Within G0W0@r²SCAN, Li3ScO3 (R-3) is found to have a theoretical band gap by G0W0 of 7.76 eV.
Gd2HfS5 (Pnma) was studied in DFT (r2SCAN), where its shear modulus equals 48 GPa and its Young's modulus equals 123 GPa.